DFT results

formula  space group  system  method  remark  result
CrCoSe2  No. 162  -  GGA-PBEsol  doubtful  electronic DOS in a window of about ±0.4 eV centered on the Fermi energy 0.695 states/eV per atom; electron spin polarization in an energy window around EF 28.09 %; VRH shear modulus G 37.38 GPa; VRH-averaged elastic modulus E 99.33 GPa; elastic stiffness coefficient c11 139.1 GPa; elastic stiffness coefficient c12 75.90 GPa
NiAl2  Immm  -  MS-PBEl  -  electronic DOS in a window of about ±0.4 eV centered on the Fermi energy 0.329 states/eV per atom
ScNiGe  No. 62  -  GGA-PBEsol  -  electronic DOS in a window of about ±0.4 eV centered on the Fermi energy 0.514 states/eV per atom
TiGeSn2S4Se4  P1  -  rVV10  doubtful: it relaxed to a cell whose proportions differ from the given one's by over 8%  electronic DOS in a window of about ±0.4 eV centered on the Fermi energy 0.256 states/eV per atom; VRH shear modulus G 14.99 GPa; VRH-averaged elastic modulus E 38.87 GPa; frequency of the highest optical mode at Γ in the computed cell 393.7 1/cm; energy relative to the composition-weighted average of GeSnS2Se2 and TiSnS2Se2 in their Cm forms 0.287 meV atom⁻¹; Poisson's ratio (Voigt–Reuss–Hill average) 0.297
Ir4PdAuZn6  I4/mmm  +2% uniaxial strain along [001], other dimensions held  HSE  -  electronic DOS in a window of about ±0.4 eV centered on the Fermi energy 0.286 states/eV per atom; ΔE vs. the undeformed cell 4.359 meV atom⁻¹; σ (uniaxial, tension positive) 4.754 GPa
SrGaB2S6  No. 148  -  DFT-LDA  -  electronic DOS in a window of about ±0.4 eV centered on the Fermi energy 0.619 states/eV per atom
EuNiZnAl2  No. 42  -  r²SCAN  -  electronic DOS in a window of about ±0.4 eV centered on the Fermi energy 1.551 states/eV per atom; electron spin polarization in an energy window around EF 63.34 %; maximum local spin moment 6.758 μ_B
ZrMoSe4  No. 59  -  GFN1-xTB (tight binding)  doubtful: it relaxed to a cell whose proportions differ from the given one's by over 8%  electronic DOS in a window of about ±0.4 eV centered on the Fermi energy 0.691 states/eV per atom
Lu3Ni2O6  No. 139  at the lattice parameters of La3Ni2O6  vdW-DF-cx  -  electronic DOS in a window of about ±0.4 eV centered on the Fermi energy 0.345 states/eV per atom
CoGaGe  P4/nmm  -  HSE  -  electronic DOS in a window of about ±0.4 eV centered on the Fermi energy 0.263 states/eV per atom; electron spin polarization in an energy window around EF -2.34 %; maximum local spin moment 0.989 μ_B
PtAu2Al  No. 140  -  r²SCAN  -  electronic DOS in a window of about ±0.4 eV centered on the Fermi energy 0.361 states/eV per atom
In3Al3P5Sb  No. 156  -  optB86b-vdW  -  electronic DOS in a window of about ±0.4 eV centered on the Fermi energy 0.092 states/eV per atom
AgGe2P3  Cm  -  r²SCAN  -  electronic DOS in a window of about ±0.4 eV centered on the Fermi energy 0.108 states/eV per atom; frequency of the highest optical mode at Γ in the computed cell 403.1 1/cm
Sc3Rh3Fe2CoCd3  No. 44  -  r²SCAN  doubtful: it relaxed to a cell whose proportions differ from the given one's by over 8%  electronic DOS in a window of about ±0.4 eV centered on the Fermi energy 0.595 states/eV per atom; electron spin polarization in an energy window around EF -37.42 %; maximum local spin moment 2.852 μ_B; energy relative to the composition-weighted average of ScRhFeCd and ScRhCoCd in their F-43m forms -1.969 meV atom⁻¹
Sr2Zn4AlGaGe2  No. 38  -  GGA-PBEsol  doubtful: it relaxed to a cell whose proportions differ from the given one's by over 8%  electronic DOS in a window of about ±0.4 eV centered on the Fermi energy 0.238 states/eV per atom; VRH shear modulus G 43.52 GPa; VRH-averaged elastic modulus E 106.0 GPa; frequency of the highest optical mode at Γ in the computed cell 323.2 1/cm; energy relative to the composition-weighted average of SrZn2GaGe and SrZn2AlGe in their I4mm forms 1.667 meV atom⁻¹; Poisson's ratio (Voigt–Reuss–Hill average) 0.218
ZnHg5Te6  No. 23  -  rVV10  -  electronic DOS in a window of about ±0.4 eV centered on the Fermi energy 0.094 states/eV per atom
Ti2V3S4Se6  No. 156  at the lattice parameters of Ti2Sn3S4Se6  DFT-LDA  -  electronic DOS in a window of about ±0.4 eV centered on the Fermi energy 0.841 states/eV per atom; electron spin polarization in an energy window around EF 56.99 %; maximum local spin moment 1.260 μ_B
Nb5Zn  No. 65  -  HSE  -  electronic DOS in a window of about ±0.4 eV centered on the Fermi energy 0.817 states/eV per atom; frequency of the highest optical mode at Γ in the computed cell 236.4 1/cm
La3Y2LuSb3Bi3  No. 8  -  GGA-PBEsol  -  electronic DOS in a window of about ±0.4 eV centered on the Fermi energy 0.194 states/eV per atom; VRH shear modulus G 31.53 GPa; VRH-averaged elastic modulus E 80.22 GPa; frequency of the highest optical mode at Γ in the computed cell 159.4 1/cm; energy relative to the composition-weighted average of LaYSbBi and LaLuSbBi in their R3m forms 1.004 meV atom⁻¹; Poisson's ratio (Voigt–Reuss–Hill average) 0.272
AlCd  P-6m2  1 + 1 superlattice  MS0  -  electronic DOS in a window of about ±0.4 eV centered on the Fermi energy 0.395 states/eV per atom
SrNiC  P42/mmc  -  revTPSS  -  electronic DOS in a window of about ±0.4 eV centered on the Fermi energy 0.472 states/eV per atom
SrLaPd6Au4  No. 71  -  HISS  -  electronic DOS in a window of about ±0.4 eV centered on the Fermi energy 0.232 states/eV per atom
Mg6IrRh2Cu3  No. 12  P = 12 GPa  rMS-RPBEl  -  electronic DOS in a window of about ±0.4 eV centered on the Fermi energy 0.307 states/eV per atom
Ti2PSe2  No. 12  -  HSE06+D3(BJ)  -  electronic DOS in a window of about ±0.4 eV centered on the Fermi energy 0.293 states/eV per atom